Simulation summary

## AsGa, P$_{i}$ migration, path: the lowest for long-range travel, charge -1
r2SCAN meta-GGA results
remark: this method missed its lab check
migration volume (positive if pressure raises the barrier): 1.2 Å³
slope of the migration barrier with tensile biaxial strain in the (001) plane (minimum over orientations): -34 meV/%
slope of the migration barrier with tensile biaxial strain in the (001) plane (maximum over orientations): 50 meV/%
slope of the migration barrier with tensile strain under uniaxial stress along [110] (minimum over orientations): -39 meV/%
slope of the migration barrier with tensile strain under uniaxial stress along [110] (maximum over orientations): 88 meV/%

## Si, iron at a substitutional site, overall spin moment 4 μB when the defect charge is 0, 5 μB when it is -1
HSE06 hybrid DFT results
remark: the spin is unsure
transition level above valence band (0/-1): 0.39 eV
transition level below conduction band (0/-1): 0.75 eV

## zinc blende Ge$_{0.5}$Si$_{0.5}$ [F$\bar{4}$3m], nickel dopant on a germanium site
DD-RSH-CAM results
remark: unreliable, as a larger cell changes the relaxation energy greatly; this method missed its lab check on levels
mean phonon energy (electron capture at charge 0): 35 meV

## the gas-phase dissociative ionization e⁻ + MgH(OMe) → Mg(OMe)⁺ + H + 2 e⁻
CCSD(T)//ωB97X-D3(BJ) results
remark: not checked against measurements
thermochemical threshold energy at 0 K: 10.29 eV

## entrance-channel complex of the gas-phase YCl$_{3}$ + Si$_{2}$H$_{6}$ → Y(SiH$_{3}$)Cl$_{2}$ + SiH$_{3}$Cl silylation, spin multiplicity 1
PW6B95-D3(BJ)//ωB97X-D3(BJ) results
remark: not checked against measurements
enthalpy at 298 K relative to the separated reactants: -49.7 kJ/mol

## interstitial C at the L1_2 Al$_{3}$Sc Σ5 (310)[001] symmetric tilt grain boundary, 0.95 solutes per nm² of boundary
r2SCAN meta-GGA results
shortest C-Al distance: 2.04 Å
shortest C-Sc distance: 2.20 Å
expansion normal to the boundary, relative to the clean one: 0.01 Å

## SiH$_{4}$ on Mo(110) with 1.7 preadsorbed (CH$_{3}$)$_{3}$CN per nm², slab cell with a surface area of 1.75 nm²
rev-vdW-DF2 results
remark: an adsorbed state may be short-lived; it may split as it lands
net Bader charge on the adsorbate: -0.71 e
work function change on adsorption: -0.02 eV
highest harmonic wavenumber of the adsorbate: 2124 cm-1

## the gas-phase reaction Zr(MeCp)2Me(OMe) + NH3 → Zr(MeCp)Me(NH2)(OMe) + MeCpH
transition-state theory on r2SCAN-D4//PBE0-D3(BJ) results
remark: not checked against measurements; the barrier from the reactants' complex may be much higher
log10 of the rate per molecule in s⁻¹ under 100 Pa of the co-reactant (200 °C): -11.0
log10 of the rate per molecule in s⁻¹ under 100 Pa of the co-reactant (300 °C): -8.7
log10 of the rate per molecule in s⁻¹ under 100 Pa of the co-reactant (400 °C): -7.0

## rutile GeO2 [P42/mnm], H on O's site
DD-RSH-CAM results
remark: a lower state may be missing; a charge may not be stable; the host's gap may be too wide; this method missed its lab check
transition level above valence band (+1/-1): 5.21 eV
transition level below conduction band (+1/-1): 0.02 eV

## pristine Ru(0001), one impact of a neutral 25 eV Ar atom, impact along the surface normal, target point offset 0.1 Å from the highest Ru, initial lateral distances 0.10 Å to top Ru and 1.48 Å to subsurface Ru (2.0 Å deep), substrate temperature 0 K, depths referenced to the highest host atom, positive inward
r2SCAN molecular dynamics results
remark: one trajectory, not a mean
gain in potential energy (at 41.8 fs): 6.90 eV
gain in potential energy (at 53.3 fs): 9.89 eV
gain in potential energy (at 64.5 fs): 7.54 eV
gain in potential energy (at 75.5 fs): 10.14 eV
gain in potential energy (at 121.4 fs): 14.30 eV

## O-terminated TiN(111) with 1 ML O on the sites of the next N layer and H on 1/3 of the O atoms, reaction O-H* + HfCp2Cl2 → O-Hf(C5H5)2Cl* + HCl (HfCp2Cl2 = dichlorobis(cyclopentadienyl)hafnium), in-plane cell area 0.93 nm²
r2SCAN+rVV10 results
remark: this method missed its lab check on barriers; a lower path may exist
activation barrier (from the adsorbed state): 1.50 eV
transition-state energy (relative to the separated reactants): 0.42 eV

## ThCr2Si2-type Ir$_{2}$Si$_{2}$Y
r2SCAN + Boltzmann transport results
remark: this method missed its lab check
phonon-limited resistivity at 673 K (along a): 53.5 μΩ cm
phonon-limited resistivity at 673 K (along c): 24.3 μΩ cm
phonon-limited resistivity at 673 K (averaged over directions): 38.2 μΩ cm

## gaseous C5H5 (SMILES [C]1=CCC=C1)
ωB97M-V//ωB97X-D3(BJ) results
remark: not checked against measurements
adiabatic ionization energy: 7.99 eV

## methyl-terminated OSG (SiCOH) with Me/Si = 1.0 (Si$_{22}$C$_{22}$O$_{33}$H$_{66}$ cell), reaction Si-CH3 + H2O → Si-OH + CH4 of one molecule with one Si-CH3 bond, at one 1.83 Å Si–C linkage selected for a low-energy final state, target Si bonded to 3 O and 1 C, leaving C to 3 H and 1 Si, with Si–C–X angles of 108°, 111° and 113°
PBE0-D3(BJ) on r2SCAN+rVV10 geometries results
remark: the same calculation in r2SCAN+rVV10 missed its lab check on reaction energies; the glass is a bond-switching model
reaction energy (from the free gas and the empty glass, with the by-product removed to the gas, negative if favourable): -1.28 eV

## m-HfO$_{2}$, pair made of a nitrogen dopant on an oxygen site and a fluorine interstitial, charge -1, spin 1/2, on the O site with 3 Hf at a mean 2.08 Å, about C1 symmetry, nucleus: Hf with 6 O at 2.04 to 2.27 Å and 1 N at 2.15 Å, 2.15 Å from the atom with the most spin
PBEsol on HSE06 geometries results
remark: this charge is never the stable one; the isotropic part lacks core polarization
isotropic ¹⁷⁷Hf hyperfine coupling a: -16.1 MHz
axial ¹⁷⁷Hf hyperfine coupling b (A∥ = a + 2b): -0.44 MHz

## isolated neutral Na–As atom pair, ΔE = E$_{pair}$ − ΣE_atom, lowest electronic state identified
scalar-relativistic Hartree-Fock results
remark: not checked against measurements
interaction energy (1.1 Å apart): 40.04 eV
interaction energy (1.2 Å apart): 27.61 eV
interaction energy (1.3 Å apart): 19.75 eV
interaction energy (1.4 Å apart): 14.55 eV
interaction energy (1.5 Å apart): 10.99 eV
interaction energy (1.6 Å apart): 8.276 eV

## C$_{2}$H$_{4}$_ads on iridium (211)
r2SCAN+rVV10//rev-vdW-DF2 results
remark: the same calculation in rev-vdW-DF2 missed its lab check
adsorption energy (negative if bound): -2.26 eV
formation energy (against CH4(g) and H2(g)): 0.35 eV

## Al2O3 on 4H-SiC(0001), O atom (bonded to 3 Al at 1.78 to 1.84 Å; 5.9 Å into the amorphous Al2O3 from the interface at the Si face (0001) of 4H-SiC) in a stack
PBEsol ΔSCF on HSE06 geometries results
remark: atoms' shifts narrowly missed their lab check; one small model of the interface
core-level O 1s binding-energy shift (relative to the mean line inside the amorphous Al2O3): -0.16 eV
initial-state part of the O 1s shift (relative to the mean line inside the amorphous Al2O3): -0.15 eV
final-state (screening) part of the O 1s shift (relative to the mean line inside the amorphous Al2O3): -0.01 eV

## magnesium interstitial in amorphous InGaZnO$_{4}$, defect charge +2, E$_{F}$ at mid-gap, mean over cells (lowest-energy site in each)
PBEsol on r2SCAN geometries results
remark: not checked against measurements; a learned potential made the glass
solution energy (against bulk Mg): -5.15 eV
solution energy (against a free Mg atom): -6.86 eV

## B$_{4}$Ca$_{2}$Rh$_{5}$ [Fmmm], r2SCAN-optimized geometry with lattice parameters a < b < c
r2SCAN + Boltzmann transport with a constant mean free path results
remark: this method missed its lab check
ordinary weak-field Hall coefficient at 295 K (negative if electron-like) (field along a): 1.78 ×10⁻¹⁰ m³/C
ordinary weak-field Hall coefficient at 295 K (negative if electron-like) (field along b): 6.50 ×10⁻¹⁰ m³/C
ordinary weak-field Hall coefficient at 295 K (negative if electron-like) (field along c): 6.49 ×10⁻¹⁰ m³/C
ordinary weak-field Hall coefficient at 295 K (negative if electron-like) (averaged over directions): 4.92 ×10⁻¹⁰ m³/C

## gas-phase dissociative ionization e⁻ + GeMe2F2 → GeMe2F + F⁺ + 2 e⁻
CCSD(T)//ωB97X-D3(BJ) results
remark: not checked against measurements
thermochemical threshold energy at 0 K: 23.14 eV

## isolated neutral Rb–Ru atom pair, unrestricted formalism, lowest electronic state obtained
scalar-relativistic ωB97M-V results
remark: unlike r2SCAN's
net number of unpaired spins (0.35 Å apart): 3
net number of unpaired spins (2.2 Å apart): 1

## monoclinic (P21/c) HfO2 with Ba on 3.12% of the cation sites and compensating vacancies on 1.56% of the O sites, clamped to the polar phase's (111) plane at +2% biaxial strain, in its own lowest orientation, one quasi-random Hf31BaO63 cell
r2SCAN+rVV10 results
density: 10.358 g/cm³
effective polar phonon frequency: 333 cm-1

## clean (0001) face of Al$_{2}$O$_{3}$ in the alpha phase, Cl atom (bonded to Al of the surface) of reacted SiH3Cl (split into SiH3 (on O) and Cl (on Al)), surface coverage 0.73 nm⁻²
r2SCAN on r2SCAN+rVV10 geometries results
remark: other products may be lower
Bader charge of Cl (ground state): -0.84 e
Bader charge of Cl (with the core hole, counting its charge): 0.03 e
adsorbate's gain of Bader electrons with the core hole (which overstates the charge transfer): 0.13

## Si-terminated PtSi(011) with one Pt atom 4.0 Å below the surface replaced by F, F relaxes to an off-site position, axes chosen so that b < a < c
rev-vdW-DF2 results
height of F above the clean surface's top atoms: -3.94 Å
displacement of F from the lattice site: 1.07 Å
distance from F to the nearest Si: 1.83 Å
Bader charge of F: -0.95 e
largest displacement of a host atom: 0.25 Å

## gaseous InH2(SMe), name: dihydrido(methanethiolato)indium
ωB97M-V//ωB97X-D3(BJ) results
change in the cation's energy on relaxing from the neutral's geometry: -0.47 eV
change in the anion's energy on relaxing from the neutral's geometry: -0.57 eV

## 4H-CSi, gallium dopant on a silicon site, hexagonal Si site, spin moment 1 μB in charge state 0 and 0 μB in charge state -1
HSE06 hybrid DFT results
remark: the carrier changes its orbital on the way; from an extrapolated curve; such barriers missed their lab check, and real ones can be far lower
classical capture barrier from the configuration-coordinate curves (hole capture at charge -1): 0.00 eV

## tetragonal (P42/nmc) ZrO2 with Sr on 3.12% of the cation sites and compensating vacancies on 1.56% of the O sites, clamped to the polar phase's (111) plane at -2% biaxial strain, in its own lowest orientation, one quasi-random Zr31SrO63 cell
DFT (PBEsol) results
remark: the same calculation in r2SCAN+rVV10 missed its lab check; the tetragonal cell is distorted, and is tetragonal only on average
mean static permittivity (at fixed strain): 37.5
static permittivity normal to the film (at fixed strain, with its fourfold axis at about 55° to the film's normal): 39.2
lowest principal static permittivity (at fixed strain): 21.9
middle principal static permittivity (at fixed strain): 43.9
highest principal static permittivity (at fixed strain): 46.8

## wurtzite AlN alloyed with Mg and Ta at 25% and 12.5% of the cation sites, respectively, (0001) film, biaxial strain ε = +2%, one quasi-random cation arrangement in an Al$_{30}$Mg$_{12}$Ta$_{6}$N$_{48}$ cell
r2SCAN meta-GGA results
remark: not checked against measurements
longitudinal sound speed along c at open circuit: 7.52 km/s

## gas-phase reaction HfCpCl3 → HfCpCl2 + Cl
CCSD(T)//PBE0-D3(BJ) results
remark: not checked against measurements
reaction enthalpy at 298 K: 486.0 kJ/mol

## 4H-SiC (P63mc) with In on 2.08% of the Si sites (1.0×10²¹ cm⁻³), periodic array of neutral dopants, site beside 4 C (hexagonal), at the undoped r2SCAN lattice, site symmetry 3m, no spin-orbit coupling
TASK on r2SCAN geometries results
remark: not checked against measurements; another form is close in energy, and other methods may prefer it
shift of the valence band edge on doping (aligned at the host's cores): 0.123 eV
spectral weight kept by the valence band edge: 77 %
share of the valence band edge on In: 5.4 %
shift of the conduction band edge on doping (aligned at the host's cores): 0.082 eV
spectral weight kept by the conduction band edge: 97 %
share of the conduction band edge on In: 1.2 %

## a-In–Ga–Zn–O with cation ratio In:Ga:Zn = 1:1:2, In atom (with a share of the trapped electrons; neighbours O at 2.10, 2.21, 2.22 and 2.64 Å; nearest metal Zn at 2.60 Å; 1.75 Å from the defect) at an O vacancy holding one H (charge -1; as H on metal; the missing O was bonded to 2 Ga and 1 Zn; nearest metals In at 1.8 Å, Zn at 2.1 Å, Ga at 2.7 Å, In at 3.0 Å and Ga at 3.1 Å)
LAK on r2SCAN geometries results
remark: such values missed their lab check, which had only other elements; a learned potential made the glass; it may ionize in a larger cell; metals trap two of the electrons, and in HSE06 such forms are almost never as stable as charge +1; the sign means little, as η is near 1
quadrupole coupling C_Q of ¹¹⁵In: -314 MHz
field-gradient asymmetry η: 0.93